First-principles data

Q: What does DFT (r2SCAN) give for grain boundary self-diffusion along the (11-21)[1-100] symmetric tilt boundary in hcp Ti (remark: this method missed its lab check; not relaxed in its magnetic state)?
A: The formation energy E_f of the Ti self-interstitial defect is 1.95 eV.